According to r2SCAN meta-GGA, the Mn-Mg pair (Mn_Ga–Mg_Ga) in wurtzite GaN (in its lowest form at each charge) (remark: not checked against measurements) has a relaxation volume for q = -1, EF at the VBM of 4.1 Å3, a relaxation volume for q = -1, EF at the CBM of -1.6 Å3, a formation energy shift per percent of tensile biaxial (001) strain, q = -1, at EF = EV of -87 meV/%, a strain derivative of the defect formation energy for uniaxial stress along [100] (tensile strain positive), charge state -1, EF at the VBM, minimum over defect orientations of -49 meV/% and a maximum strain derivative of the defect formation energy over orientations, uniaxial tension along [100], charge state -1, Fermi level at the VBM of -20 meV/%.
At the r²SCAN+rVV10 level, the reaction CH3* + H* → CH4(g) (recombinative desorption) at two neighbouring top atoms (Ga-CH3 and Ga-H) on Al0.5Ga0.5N(0001) surface, elsewhere covered by H (H on three top atoms in four, 1.02 nm² cell) (remark: one random arrangement of the alloy) shows a TS bond length of the new C-H bond of 1.33 Å, a TS bond length of the scissile Ga-C bond of 2.18 Å, a TS bond length of the scissile Ga-H bond of 1.96 Å and a lower bound for the imaginary frequency ν‡ at the saddle point of 962 1/cm.
According to HSE06 on r²SCAN geometries, a Zn atom (bonded to 4 O; to 5 O without the defect; 2.60 Å from the defect) at an O vacancy holding two H (charge 0; as two H on metals; the missing O was bonded to 4 In; nearest metals In at 2.1 Å, In at 2.2 Å, In at 2.5 Å, In at 2.5 Å and Ga at 3.6 Å) in a-InGaZnO (In:Ga:Zn = 3:1:2) (remark: such values missed their lab check; a learned potential made the glass) has an electric quadrupole interaction constant C_Q(⁶⁷Zn) of -25.8 MHz.
At the r2SCAN meta-GGA level, an O atom (bonded to 3 Ga at 1.84 to 1.96 Å) (the lower in coupling of 2 such) in amorphous-phase Ga2O3 (defect-free, quenched sample 6) (remark: such values missed their lab check; a learned potential made the glass) shows a nuclear quadrupole coupling constant C_Q of ¹⁷O of 5.83 MHz and an electric-field-gradient (EFG) asymmetry η of 0.24.
According to DD-RSH-CAM, a Re dopant on a Mg site in cubic ordered Mg0.25Zn0.75Se (space group P-43m) (an ordered alloy) (remark: spin-orbit coupling matters here, and is left out; less sure for a partly filled d or f shell) has a (+2/+3) defect level above the top of the valence band of 0.38 eV, a (+2/+3) defect level below the bottom of the conduction band of 2.99 eV, a (+1/+2) defect level above the top of the valence band of 0.94 eV, a (+1/+2) defect level below the bottom of the conduction band of 2.43 eV, a (0/+1) defect level above the top of the valence band of 1.61 eV and a (0/+1) defect level below the bottom of the conduction band of 1.76 eV.
According to r2SCAN meta-GGA, a Pt dopant on an In site in tetragonal ordered In0.5Al0.5P (space group P-4m2) (remark: this charge state isn't settled) has a minimum Pt–P interatomic distance in charge state -1 of 2.38 Å and a displacement of Pt from the lattice site in charge state -1 of 0.02 Å.
According to BEEF-vdW on rev-vdW-DF2 geometries, an ordered monolayer of the phosphonic acid C18H39O3P (R-PO(OH)2 → RPO3H* + ½ H2, R = octadecyl) on clean Ti(0001) (4.49 molecules per nm², 1 per cell) (remark: not checked against measurements; r2SCAN+rVV10's magnetism here may be an artefact) has a bare-surface work function Φ0 of 4.53 eV.
According to PBE0-D3(BJ)/SMD//B3LYP-D4 with no outer waters, the aqueous conversion of [TaO(C3H2O4)(OH)3]²⁻ (distorted octahedral, singlet, ligand bound by 2 carboxyl O) to [TaO(C3H2O4)(OH)3(H2O)]²⁻ (octahedral, singlet, ligand bound by 1 carboxyl O) (balanced by liquid water; ligand, in any protonation state: malonate) (remark: not checked against measurements) has a standard free energy change ΔG° at 25 °C of 26.0 kJ mol⁻¹.
According to RPBE on r²SCAN geometries, amorphous Ni60Nb40 with one Nb atom replaced by Ta (mean over sites) (remark: the same calculation in r2SCAN missed its lab check; a learned potential made the glass; only 2 sites gave a value; sites were chosen for an easy hop of the host's atom) has an activation energy of the vacancy hop relative to that of Nb itself (difference in barriers minus vacancy binding) of 0.11 eV.
At the r²SCAN on HSE06 geometries level, Zn on Ga's site next to a vacancy of P in zinc-blende GaP (space group F-43m) (charge +1, spin 1/2, about C3v symmetry, nucleus: P with 4 Ga at 2.36 Å, 5.8 Å from the atom with the most spin, mean of 3 alike) (remark: this charge is never the stable one; the isotropic part lacks core polarization) shows a ³¹P isotropic hyperfine interaction a_iso of 15.9 MHz and a ³¹P anisotropic hyperfine coupling constant b (A∥ = a + 2b) of 3.31 MHz.
According to harmonic transition-state theory on optB88-vdW//rev-vdW-DF2, the step (CH3)2NNH2* → CH3N(CH2)NH2* + H* on hfac-precovered Ir(111) (1.9 hfac/nm²) (1.61 nm² cell, hfac: hexafluoroacetylacetonate) (remark: the same calculation in rev-vdW-DF2 missed its lab check on clean surfaces' barriers; may be too fast, as any rise to the separated fragments isn't counted) has a log10 of the forward rate coefficient in s⁻¹ at 200 °C of 4.3, a log10 of the forward rate coefficient in s⁻¹ at 300 °C of 5.8 and a log10 of the forward rate coefficient in s⁻¹ at 400 °C of 6.9.
At the TASK level, a C vacancy near the SiO2/4H-SiC(11-20) interface (0.7 Å into the 4H-SiC from interface 1, at a site bonded to 4 Si) (remark: one site in one model; includes a wider rearrangement of the stack; not converged with the cell's size; the same calculation in HSE06 missed its lab check) shows a position of the +2/+1 charge transition level relative to the valence-band maximum of 4H-SiC of 0.82 eV.
According to RPBE, the Co-decorated Σ9 [1-10] (221) symmetrical tilt GB in CsCl-type NiAl (Co on Al sites) (1.35 solute atoms per nm²) (remark: not checked against measurements; a lower structure may exist) has a lowest segregation energy relative to the same kind of site in bulk NiAl (negative if bound) of -0.28 eV.
At the r²SCAN+rVV10 on rev-vdW-DF2 geometries level, an ordered monolayer of the amine C4H11N (R-NH2 → RNH2*, R = butyl) on clean Pt(111) (4.28 molecules per nm², 2 per cell) (remark: not checked against measurements) shows a grafting energy per molecule from the vapour onto the ungrafted surface (favourable when negative) of -1.42 eV and a bare-surface work function Φ0 of 5.84 eV.
At the RPBE//rev-vdW-DF2 level, the reaction 7 Ti5Si3(s) + SiH3N(CH3)2(g) → 11/2 Ti5Si4(s) + 9/2 TiH2(s) + 2 TiC(s) + TiN(s) (remark: not checked against measurements) shows an electronic reaction energy ΔEr of -6.18 eV, a reaction free energy at 200 °C with each gas at 1 bar of -4.99 eV, a reaction free energy at 300 °C with each gas at 1 bar of -4.66 eV and a reaction free energy at 400 °C with each gas at 1 bar of -4.31 eV.
According to HSE06 hybrid DFT, Sc on Si's site in 3C-SiC (space group F-43m) (3C polytype, charge 0, spin 1/2, about C3v symmetry, nucleus: Si with 4 C at 1.88 Å, 4.53 Å from the atom with the most spin, mean of 3 alike) (remark: the isotropic part lacks core polarization) has a ²⁹Si principal hyperfine coupling constant (smallest in magnitude) of -1.77 MHz, an intermediate-magnitude principal value of the ²⁹Si hyperfine tensor of -2.11 MHz and a largest-magnitude principal value of the ²⁹Si hyperfine tensor of -7.32 MHz.